r²SCAN predicts that Cs₂RhF₆ [I4/mmm, no. 139] has an E_form of -2.5 eV atom⁻¹.

r²SCAN gives Ba2ZnF6 [I4/mmm] a slope of Eg versus pressure of 46.9 meV/GPa, a calculated ∂Eg/∂(ln V) of -3.13 eV, a calculated dE_g^dir/d ln V of -2.26 eV and a bulk modulus B of 66.7 GPa.

HSE06 gives Rb2NaTcF6 [I4/mmm] a calculated bandgap of 2.6 eV.

r²SCAN predicts that Cs2LaU3O12 [R-3m] has a free-carrier plasma frequency of 0.78 eV, a root-mean-square Fermi velocity of 1.04 ×10⁵ m/s, a ρλ of 90.5 ×10⁻¹⁶ Ω m², a lowest Drude plasma frequency of 0.77 eV, a ħω_p (max) of 0.80 eV and a product of resistivity and electron mean free path along the most favourable axis of 78.0 ×10⁻¹⁶ Ω m².

r²SCAN predicts that K2LiVO4 [C2/m] has an energy separation ΔE to the next valence band of 0.05 eV.

r²SCAN gives MgFe₄Sn₆ [I4̄2m, no. 121] a resistivity–mean free path product along the worst axis of 53.6 ×10⁻¹⁶ Ω m².

r²SCAN predicts that Dy₂O₃ [P3̄m1, no. 164] has a Dy 5d electron count per atom (filled states) of 1.2, an occupied Dy 5d band centre relative to the VBM of -2.41 eV, an O 2p electron count per atom (filled states) of 4.9 and an occupied O 2p band centre relative to the VBM of -1.73 eV.

r²SCAN gives Y₆In₅Ga [Cmmm, no. 65] a shortest Y–Ga bond length of 3.16 angstrom and a shortest Y–In bond length of 3.18 angstrom.

r²SCAN+rVV10 gives K₂LiIrCl₆ [P3̄m1, no. 164] a m*_DOS (electrons) of 3.5 m_0, a 300 K effective density of conduction-band states NC of 1.7e+20 cm^-3, an E_CB2 − E_CB1 of 0.46 eV, a hole mass of 2.9 m_0, a density of states effective mass of holes of 5.6 m_0 and an effective DOS Nv (T = 300 K) of 3.3e+20 cm^-3.

r²SCAN predicts that SrLa3Al8 [P3m1] has a shortest Al–Al distance of 2.82 angstrom, a shortest La–Al bond length of 3.32 angstrom and a shortest Sr–Al bond length of 3.38 angstrom.

r²SCAN gives Ca₃Au₄Sn [R3̄m, no. 166] a resistivity–mean free path product along the worst axis of 21.3 ×10⁻¹⁶ Ω m².

r²SCAN predicts that CaLa₂Pt₂ [P4/mbm, no. 127] has a shortest La–Pt bond length of 3.07 angstrom and a shortest Ca–Pt bond length of 3.11 angstrom.

r²SCAN predicts that LaNi₃Au₂ [P6/mmm, no. 191] has a shortest Ni–Au bond length of 2.59 angstrom and a shortest La–Au bond length of 3.05 angstrom.

HSE06 predicts that AgBiNiF₆ [P3̄1c, no. 163] has a calculated bandgap of 4.5 eV.

r²SCAN gives LaRhSbO [P4/nmm, no. 129] a free-carrier plasma frequency of 3.00 eV, a root-mean-square Fermi velocity of 3.74 ×10⁵ m/s, a ρλ of 23.0 ×10⁻¹⁶ Ω m², a lowest Drude plasma frequency of 0.39 eV, a ħω_p (max) of 3.67 eV and a product of resistivity and electron mean free path along the most favourable axis of 15.4 ×10⁻¹⁶ Ω m².

r²SCAN predicts that HoAuIn [P-62m] has an average Bader charge of Ho of 1.64 e, an average Bader charge of Au of -1.64 e and an average Bader charge of In of 0.00 e.

r²SCAN+U predicts that CuAs₂O₆ [P4₂/mnm, no. 136] has a volume per atom of 9 Å3/atom.

r²SCAN predicts that Ag₉ZnGa₂ [P4/mmm, no. 123] has a reflectance at 450 nm of 79 %, a reflectance at 550 nm of 87 %, a reflectance at 633 nm of 88 % and a reflectance at 650 nm of 88 %.

r²SCAN+rVV10 predicts that Cs₂TiI₄F₂ [C2/m, no. 12] has a volume per atom of 36 Å3/atom.

r²SCAN+rVV10 gives PtTeS [P3m1] a shortest Pt–S bond length of 2.50 angstrom and a shortest Pt–Te bond length of 2.62 angstrom.

r²SCAN+rVV10 gives SrSn₃Br₈ [R3̄m, no. 166] a volume per atom of 34 Å3/atom.

r²SCAN + SOC gives Ba2Mg2As3 [C2/m] a magnitude of the valence-band spin splitting of 0.00 meV, a VB spin-splitting coefficient α of 0.00 eV Å, a magnitude of the conduction-band spin splitting of 0.00 meV and a CB spin-splitting coefficient α of 0.00 eV Å.

r²SCAN gives LaScRhSi2 [I-4m2] a reflectance at 450 nm of 49 %, a reflectance at 550 nm of 52 %, a reflectance at 633 nm of 52 % and a reflectance at 650 nm of 50 %.

r²SCAN predicts that Pd5Sb [C2/m] has a Pd 4d electron count per atom (filled states) of 9.4, a DOS-weighted average of E − EF over occupied Pd 4d states of -2.67 eV, a Sb 5s electron count per atom (filled states) of 1.5, a DOS-weighted average of E − EF over occupied Sb 5s states of -10.48 eV, a Sb 5p electron count per atom (filled states) of 3.1 and a DOS-weighted average of E − EF over occupied Sb 5p states of -4.80 eV.

r²SCAN predicts that NdCoSb₃ [Pbcm, no. 57] has an E_form of -0.6 eV atom⁻¹.

r²SCAN+rVV10 gives Ca4ScTe5 [I4/mmm] a CIE L* of 54, a CIELAB a* (+ red, − green) of -2, a CIELAB b* (+ yellow, − blue) of -10 and a chroma (C*ab) of 10.

r²SCAN predicts that Sr₆AlRu₂O₁₂ [C2/m, no. 12] has a magnetization M of 0.0 μB/atom.

r²SCAN gives Zn12In [I4/mmm] a principal EFG component Vzz at the In site of 5.33 ×10²¹ V/m², an EFG asymmetry parameter η at the In site of 0.00, an absolute value of the nuclear quadrupole coupling constant of indium of 99.5 MHz and a highest ν_NQR(In) of 16.6 MHz.

r²SCAN+rVV10 predicts that KPbInCl₄ [I4mm, no. 107] has a K 3p electron count per atom (filled states) of 6.0, an occupied K 3p band centre relative to the VBM of -12.78 eV, a Pb 6s electron count per atom (filled states) of 1.9, an occupied Pb 6s band centre relative to the VBM of -6.30 eV, a Pb 6p electron count per atom (filled states) of 1.3 and an In 5s electron count per atom (filled states) of 1.9.

r²SCAN+rVV10 shifted to the HSE06 gap predicts that Cs₂CuBr₄ [P4/mmm, no. 123] has a refractive index at 589 nm (E ⊥ c) of 2.05 and a refractive index along the c axis at 589 nm of 1.62.

r²SCAN+U+rVV10 gives K₂Cu₂MnCl₆ [C2/m, no. 12] a shortest Cu–Cl bond length of 2.21 angstrom, a shortest Mn–Cl bond length of 2.52 angstrom and a shortest K–Cl bond length of 3.09 angstrom.

r²SCAN gives Ba₅MgAg₄ [P4/mmm, no. 123] an ε2 at 3 eV excluding the intraband (Drude) term of 7.8 and an ε2 at 5 eV excluding the intraband (Drude) term of 3.9.